Simulation summary

| Formula | Symmetry | Case | Functional | Remark | CBM depth below vacuum [eV] |
|---|---|---|---|---|---|
| YSc2Sb3 (yttrium scandium antimonide) | I4/mmm | (100) facet, 4.2 Å film | PBEsol | - | 4.05 |
| Ba3WO6 | C2/m | (010) surface, 12.1 Å film | HSE12 | - | 1.61 |
| NaCuZrTe3 (sodium copper zirconium telluride) | Pnma | (100) facet, 22.1 Å film | SCAN+rVV10 | - | 3.55 |
| GeSi | Cm | (010) facet, 7.9 Å film, hydrogen-capped | r2SCAN | - | 3.32 |
| RaO | Fm-3m | (110) surface, 16.0 Å film | r2SCAN | - | 0.91 |
| MgCdS2 (magnesium cadmium sulfide) | Pna21 | (100) facet, 3.5 Å film | PBEsol | - | 3.32 |
| AcPtI (actinium platinum iodide) | - | Br substituting for I in a sheet, 25% Br | HSE12 | doubtful | 3.91 |
| KCO2H | Cmcm | (100) facet, 11.7 Å film | LDA | - | 3.16 |
| CaGeO3 | C2/c | (001) facet, 10.7 Å film | PBEsol | - | 3.00 |
| Hg3Zn2Te5 (mercury zinc telluride) | R3m | (11-20) facet, 9.0 Å film | LDA | - | 4.38 |
| NaC (sodium carbide) | Immm | (010) facet, 16.2 Å film | WC | - | 2.15 |
| GeMg2O4 | Pbam | (010) facet, 9.0 Å film | HSE06 | - | 2.50 |
| ZrGeSeTe3 | Cmc21 | sheet, 2 layers | LDA | - | 4.28 |
| LiYI4 (lithium yttrium iodide) | P2/m | 2D slab, 1 layer | rev-vdW-DF2 | - | 4.23 |
| PbSnSe2 (lead tin selenide) | P4/nmm | (101) facet, 8.0 Å film | mBEEF | - | 3.59 |
| NaSbS2 | - | (001) film, about 11 Å thick, with Li for the outermost Na | r2SCAN | - | 4.41 |
| SnZnS2 | Cm | sheet, 3 layers | r²SCAN+D3(BJ)-ATM+SOC | doubtful | 4.16 |
| AsGaInP | Pmm2 | (010) facet, 18.3 Å film | HISS | - | 4.04 |
| Mg2SSe | I-42d | (110) facet, 10.2 Å film | HSE06 | - | 2.92 |
| CuHfNS | R-3m | (11-20) facet, 5.4 Å film | r²SCAN+D3(BJ)-ATM | - | 4.27 |
| HRbS | P21/m | (010) facet, 5.0 Å film | PBEsol+D3(BJ) | - | 1.27 |
| CdHg4S5 (cadmium mercury sulfide) | Cm | (010) facet, 4.2 Å film | PBEsol | - | 4.25 |
| InAlAsSb | P3m1 | (11-20) surface, 4.3 Å film | HISS+SOC | - | 3.52 |
| GeLi2PbSe4 | I-42m | (100) facet, 3.4 Å film | PBEsol | - | 3.78 |
| CuGaTe2 | P3m1 | (11-20) surface, 8.5 Å film | mBEEF | - | 4.27 |
| BaCu2HfSe4 (barium copper hafnium selenide) | I222 | (001) facet, 12.7 Å film | TM | - | 3.45 |
| BeHSbSr | P3m1 | (11-20) facet, 16.8 Å film | LDA | - | 3.41 |
| InAl2Sb3 (indium aluminum antimonide) | Cc | (010) facet, 6.7 Å film | WC | - | 4.65 |
| Ga2BAs3 | I-4m2 | (100) surface, 7.5 Å film | r²SCAN+D3(BJ) | - | 4.48 |
| Br2CuLi4N | Immm | (100) facet, 3.6 Å film | WC | - | 2.37 |
| AgBiSF2 | Cmcm | (100) surface, 3.8 Å film | HSE06 | - | 2.77 |
| SrHN | Cmcm | (100) surface, 12.9 Å film | LDA | - | 1.76 |